Computed values

VP₂O₇ (No. 2) by r2SCAN+U => C45 5.7 GPa, C46 4.1 GPa, C56 -20.2 GPa
ZnVP₂O₇ (No. 2) by r2SCAN+U => C45 -8.6 GPa, C46 4.6 GPa, C56 -3.8 GPa
BaAgTeF (P4/nmm) by r2SCAN+rVV10 => C11 93.9 GPa, C12 28.6 GPa, C13 40.3 GPa, C33 51.1 GPa, C44 17.9 GPa, C66 20.0 GPa
SrCuZnGa (No. 160) by r²SCAN => C11 127 GPa, C12 43.1 GPa, C13 19.1 GPa, C33 87.2 GPa, C44 11.9 GPa, C14 2.7 GPa
CHLiO₂ (No. 15) by r2SCAN+rVV10 (remark: elastically unstable) => C44 3.1 GPa, C55 6.3 GPa, C66 0.3 GPa, C15 -2.7 GPa, C25 1.3 GPa, C35 2.8 GPa
Mg14InBi (P-6m2) by r²SCAN => C11 67.9 GPa, C12 31.0 GPa, C13 27.2 GPa, C33 69.3 GPa, C44 15.4 GPa
Hf2ZrS6 (C2/m) by r2SCAN+rVV10 => C44 33.6 GPa, C55 38.9 GPa, C66 29.0 GPa, C15 22.6 GPa, C25 9.6 GPa, C35 33.0 GPa
BaTaO₃ (No. 221) by r²SCAN => C11 375 GPa, C12 107 GPa, C44 82.2 GPa
Sr₂PdInO₆ (No. 14) by r²SCAN => C11 214 GPa, C12 121 GPa, C13 119 GPa, C22 207 GPa, C23 98.0 GPa, C33 237 GPa
CsFe₄HC₁₃O₁₃ (No. 9) by r2SCAN+rVV10 => C44 6.0 GPa, C55 9.8 GPa, C66 1.9 GPa, C15 0.2 GPa, C25 -0.6 GPa, C35 1.2 GPa
Y₂CuSn₂ (No. 12) by r²SCAN => C11 137 GPa, C12 51.6 GPa, C13 30.5 GPa, C22 124 GPa, C23 66.2 GPa, C33 140 GPa
Cs₃Gd(PO₄)₂ (No. 4) by r²SCAN => C46 -2.2 GPa